With PBE+D3(BJ), we obtain for Nb1 Se2 Te2 W1 (P-6m2, hexagonal) a cell length a of 3.395 Å and a unit-cell edge length c of 13.54 Å.

With PBEsol, we obtain for Ga substituting for Si in ZnSiN2 (R3m) (1 in 7) a cell length a of 3.062 Å, a unit-cell edge length c of 15.55 Å, an average nearest-neighbor distance at the doped site of 1.843 Å and a change in cell volume per atom of 0.964 %.

With PBEsol, we obtain for ordered In0.75Al0.25P (R3m, rhombohedral) a cell length a of 4.081 Å and a unit-cell edge length c of 39.98 Å.

Experiment gives CoAl2O4 (Fd-3m) a = 8.06 Å (spinel). With r2SCAN, we obtain for CoAl2O4 (Fd-3m) a cell length a of 8.089 Å.

In experiments on CuZn (Pm-3m), a = 2.94 Å (β-brass, CsCl type, 298 K) and the density is 8.32 g/cm³ (zhanghengite, calculated from X-ray cell). Calculations on β-brass (CuZn) (Pm-3m, cubic) with PBE yield a cell length a of 2.966 Å, a volumetric mass density of 8.203 g cm⁻³, an average nearest-neighbor distance of 2.569 Å and a mean nearest-neighbour (NN) distance of copper for a coordination number of 8 of 2.569 Å.

Calculations on B replacing C (BC) (site 3 of 4) in 8H-silicon carbide (P63mc, hexagonal) (3.12% B) with PBE yield a cell length a of 3.104 Å, a unit-cell edge length c of 20.36 Å, an average of the 4 shortest interatomic distances from the doping site of 1.956 Å and a change in cell volume per atom of 0.680 %.

Calculations on Si5 Sn1 (I-4m2, tetragonal) with PBEsol yield a cell length a of 3.963 Å and a unit-cell edge length c of 16.93 Å.

Calculations on Cd2Zn2S3Te (P3m1) with r2SCAN yield a cell length a of 4.077 Å and a unit-cell edge length c of 13.66 Å.

Measurements on Na3Bi (P63/mmc) find a density of 3.7 g/cm³ (X-ray density). Calculations on cubic sodium bismuthide with PBEsol yield a cell length a of 7.602 Å, a volumetric mass density of 4.203 g cm⁻³, an average nearest-neighbor distance of 3.292 Å and a minimum atomic pair distance r_min of 3.292 Å.

With PBEsol, we obtain for Rb2CaZnF6 (P4/mmm) a cell length a of 4.325 Å and a unit-cell edge length c of 8.426 Å.

Experiment gives LiCl (Fm-3m) a = 5.14 Å (NaCl structure, 298 K) and a density of 2.07 g/cm³ (rock-salt). With PBE, we obtain for B1 lithium chloride a cell length a of 5.145 Å, a volumetric mass density of 2.068 g cm⁻³, an average nearest-neighbor distance of 2.572 Å and a mean nearest-neighbour (NN) distance of chlorine for a coordination number of 6 of 2.572 Å.

With PBE, we obtain for Mo1 S8 Sn3 (R-3m, rhombohedral) a cell length a of 7.501 Å and a unit-cell edge length c of 17.76 Å.

With PBEsol, we obtain for Y substituting for Al in B2 AlPd (Pm-3m) (1 in 16) a cell length a of 3.074 Å, an average of the 8 shortest interatomic distances from the doping site of 2.777 Å and a change in cell volume per atom of 3.068 %.

Calculations on Si substituting for Ga in Nb3Ga2 (P4/mbm) (12.5% Si) with PBEsol yield a cell length a of 6.850 Å, a unit-cell edge length c of 3.481 Å, an average of the 9 shortest interatomic distances from the doping site of 2.627 Å and a change in cell volume per atom of -0.642 %.

With PBE, we obtain for a film with its surfaces parallel to the (11-20) planes of C1 Mg1 Sn1 Te1 (about 8 Å thick (on the ordered crystal's own axes)) a cell length a of 6.725 Å, a b lattice parameter of 7.514 Å, an average nearest-neighbor distance of 2.294 Å and a thickness t measured between outermost atomic centres of 7.278 Å.

Calculations on Si replacing Ga (SiGa) in ordered In0.25Ga0.25Al0.5N (Pm, monoclinic) (1 in 4) with PBEsol yield a cell length a of 5.242 Å, a b lattice parameter of 3.205 Å, a unit-cell edge length c of 5.622 Å, an average of the 4 shortest interatomic distances from the doping site of 1.777 Å and a change in cell volume per atom of -0.530 %.

With PBE, we obtain for ordered Ta0.5Nb0.5N (P-6m2, hexagonal) a cell length a of 2.956 Å and a unit-cell edge length c of 11.57 Å.

Calculations on S replacing O (SO) (next to 2 Ca and 4 Cd) in Ca1 Cd5 O6 (C2/m, monoclinic) (1 in 12) with PBE yield a cell length a of 17.80 Å, a b lattice parameter of 3.469 Å, a unit-cell edge length c of 5.934 Å, an average of the 6 shortest interatomic distances from the doping site of 2.577 Å and a change in cell volume per atom of 4.589 %.

With PBE, we obtain for Na replacing Sr (NaSr) in ordered Sr0.5Ca0.5TiO3 (I-42m, tetragonal) (1 in 4) a cell length a of 5.471 Å, a unit-cell edge length c of 7.854 Å, an average of the 12 shortest interatomic distances from the doping site of 2.779 Å and a change in cell volume per atom of -0.463 %.

Calculations on a (100) film of Al2O3 (about 12 Å thick) with PBEsol yield a cell length a of 2.923 Å, a b lattice parameter of 5.641 Å, an average nearest-neighbor distance of 1.791 Å and a thickness t measured between outermost atomic centres of 9.610 Å.

Calculations on W replacing Mo (WMo) in I1 K3 Mo2 O7 (P63/mmc, hexagonal) (1 in 4) with PBEsol yield a cell length a of 6.104 Å, a unit-cell edge length c of 15.73 Å, an average of the 4 shortest interatomic distances from the doping site of 1.795 Å and a change in cell volume per atom of 0.447 %.

With PBE, we obtain for a two-dimensional (2D) nanosheet of S1 Se1 Ti1 a cell length a of 3.475 Å and a thickness t measured between outermost atomic centres of 2.964 Å.

With PBE, we obtain for As1 Ni2 P1 S2 (P21, monoclinic) a cell length a of 5.629 Å, a b lattice parameter of 5.632 Å, a unit-cell edge length c of 5.636 Å, a volumetric mass density of 5.342 g cm⁻³, an average nearest-neighbor distance of 2.262 Å and a β (conventional cell) of 90.20 degrees.

With PBE+D3(BJ), we obtain for S replacing Se (SSe) (site 2 of 3) in ordered GaTe0.25Se0.75 (P3m1, trigonal) (1 in 12) a cell length a of 3.842 Å, a unit-cell edge length c of 16.20 Å, an average of the 3 shortest interatomic distances from the doping site of 2.397 Å and a change in cell volume per atom of -0.706 %.

Calculations on Zn substituting for Mg in MgAg3 (Cmmm) (1 in 8) with PBE yield a cell length a of 5.840 Å, a b lattice parameter of 8.159 Å, a unit-cell edge length c of 3.021 Å, an average of the 12 shortest interatomic distances from the doping site of 2.916 Å and a change in cell volume per atom of -0.769 %.

Calculations on Ge2 Si1 (Cmcm, orthorhombic) with PBE yield a cell length a of 3.993 Å, a b lattice parameter of 20.70 Å, a unit-cell edge length c of 6.574 Å, a volumetric mass density of 4.237 g cm⁻³, an average nearest-neighbor distance of 2.414 Å and a closest contact distance among atoms other than hydrogen of 2.384 Å.

Calculations on manganese chromite (MnCr2O4) (I41md, tetragonal) with PBEsol yield a cell length a of 5.944 Å and a unit-cell edge length c of 8.191 Å.

Calculations on Cd replacing Mg (CdMg) (site 3 of 3) in Al3 Mg5 (C2, monoclinic) (20% Cd) with LDA yield a cell length a of 6.058 Å, a b lattice parameter of 8.564 Å, a unit-cell edge length c of 6.560 Å, an average of the 12 shortest interatomic distances from the doping site of 3.003 Å and a change in cell volume per atom of -1.137 %.

Calculations on As replacing S (AsS) (site 2 of 5) in S5 Se1 Ti3 (P3m1, trigonal) (1 in 20) with PBE+D3(BJ) yield a cell length a of 3.375 Å, a unit-cell edge length c of 16.75 Å, an average of the 3 shortest interatomic distances from the doping site of 2.585 Å and a change in cell volume per atom of -0.338 %.

Calculations on Ca1 O3 Sr2 (P-3m1, trigonal) (under -2.4% of biaxial strain in the (0001) plane ({111} on the underlying cubic axes)) with PBE yield a cell length a of 3.508 Å and a unit-cell edge length c of 8.943 Å.

Calculations on ordered GaP0.25As0.75 (Amm2, orthorhombic) with PBEsol yield a cell length a of 3.966 Å, a b lattice parameter of 7.927 Å and a unit-cell edge length c of 11.20 Å.

With PBEsol, we obtain for wurtzite boron phosphide a cell length a of 3.180 Å and a unit-cell edge length c of 5.275 Å.